First-principles data

We ran DFT-r2SCAN on BaSr2O3 [P-3m1] and found that its hole effective mass in the Fröhlich model is 1.9 mₑ and its me* (Fröhlich model) is 0.59 mₑ.